GeSb2Te4 (R-3m) was studied in DFT (PBE), where its density of states within about 0.4 eV of the Fermi level equals 0.449 states/eV per atom. Within DFT (PBEsol), Ni replacing Co in fluorite-type cobalt disilicide (1-in-8 replacement) is found to have a density of states within about 0.4 eV of the Fermi level of 0.321 states/eV per atom. Within DFT (LDA), C substituting for N in ZrN (I4/mmm) (under -0.75% of biaxial strain in the (001) plane, 25% C) is found to have a density of states within about 0.4 eV of the Fermi level of 0.278 states/eV per atom. A neutral Mo vacancy in MoP (P3m1) (36-atom cell) was studied in DFT (LDA), where its density of states within about 0.4 eV of the Fermi level equals 0.411 states/eV per atom. AgCu5Sn2 (Pmm2) was studied in DFT (r2SCAN), where its density of states within about 0.4 eV of the Fermi level equals 0.246 states/eV per atom. Within DFT (PBE), a neutral Mo monovacancy in ordered W0.5Mo0.5Si2 (#59) (periodic cell with 24 atoms) (remark: doubtful: the average over energy may be far from the value at the Fermi level itself, and can even change the other way) is found to have a density of states within about 0.4 eV of the Fermi level of 0.163 states/eV per atom. A neutral Mo-on-Re antisite defect in Re2MoO9 (rhenium molybdenum oxide) (#65) (periodic cell with 24 atoms) was studied in BLYP, where its density of states within about 0.4 eV of the Fermi level equals 0.214 states/eV per atom. Within DFT (r2SCAN), Au substituting for Ag (next to 12 Ag) in Ag3Al4 (I4/mmm) (1 in 15) is found to have a density of states within about 0.4 eV of the Fermi level of 0.286 states/eV per atom. Within DFT (r2SCAN), Ag5Pb2O6 (P-31m) is found to have a density of states within about 0.4 eV of the Fermi level of 0.101 states/eV per atom. Within rev-vdW-DF2, Cl substituting for Se (site 4 of 5) in Pt3TeSe5 (P3m1) (5% Cl) is found to have a density of states within about 0.4 eV of the Fermi level of 0.357 states/eV per atom. As replacing Te (next to 3 Ga) in Ge2SbGaTe5 (#156) (doped with 20% arsenic) was studied in DFT (PBE), where its density of states within about 0.4 eV of the Fermi level equals 0.391 states/eV per atom. Hf replacing Mo in W-Mo-Cu-Al compound WMoCuAl5 (#123) (1-in-4 replacement) was studied in DFT (PBE), where its density of states within about 0.4 eV of the Fermi level equals 0.263 states/eV per atom. Br substituting for S (site 3 of 4) in Ta2CuS4 (P3m1) (1 in 16) was studied in PBE+D3(BJ) (remark: doubtful), where its density of states within about 0.4 eV of the Fermi level equals 0.273 states/eV per atom. Within DFT (r2SCAN), Sc substituting for Zr in Zr2CS MAX phase (P63/mmc) (1 in 16) is found to have a density of states within about 0.4 eV of the Fermi level of 0.208 states/eV per atom. As replacing Ge (10-fold site) in Ta5Ge3 (tantalum germanide) (#140) (doped with 16.7% arsenic) was studied in DFT (PBEsol), where its density of states within about 0.4 eV of the Fermi level equals 0.438 states/eV per atom. Within DFT (LDA), a neutral Zr monovacancy in epsilon-zirconium(II) hydride (periodic cell with 24 atoms) is found to have a density of states within about 0.4 eV of the Fermi level of 0.256 states/eV per atom. A neutral Ge monovacancy in ordered Ge0.25Si0.75 (#166) (periodic cell with 32 atoms) was studied in GFN1-xTB (tight binding), where its density of states within about 0.4 eV of the Fermi level equals 0.723 states/eV per atom. Within DFT (LDA), a neutral Fe-on-P antisite defect in Li2Fe2PAs (#35) (24-atom supercell at +1% (110) epitaxial strain) is found to have a density of states within about 0.4 eV of the Fermi level of 0.675 states/eV per atom, a spin polarisation near the Fermi level of -9.99 %, a net spin moment of the cell of 6.817 μB and a largest spin moment on one atom of 2.507 μB. Within DFT (PBEsol), ScZr3N (scandium zirconium nitride) (#63) (remark: doubtful: the average over energy may be far from the value at the Fermi level itself, and can even change the other way) is found to have a density of states within about 0.4 eV of the Fermi level of 0.715 states/eV per atom. A neutral Nb-on-Hf antisite in HfNb2CN2 (P-3m1) (24-atom cell) was studied in DFT (PBEsol), where its density of states within about 0.4 eV of the Fermi level equals 0.374 states/eV per atom. Sb replacing Si (12-fold site) in C49 titanium disilicide (#63) (doped with 12.5% antimony) was studied in DFT (PBEsol), where its density of states within about 0.4 eV of the Fermi level equals 0.442 states/eV per atom. Within AM05, AuInO2 (R-3m) is found to have a density of states within about 0.4 eV of the Fermi level of 0.174 states/eV per atom. Bi replacing Ta in a sheet of TaMoSe4 (tantalum molybdenum selenide) (doped with 16.7% bismuth) was studied in RPBE, where its density of states within about 0.4 eV of the Fermi level equals 0.417 states/eV per atom. Within r2SCAN+SOC, palladium monoselenide (#84) (remark: doubtful: the average over energy may be far from the value at the Fermi level itself, and can even change the other way) is found to have a density of states within about 0.4 eV of the Fermi level of 0.166 states/eV per atom.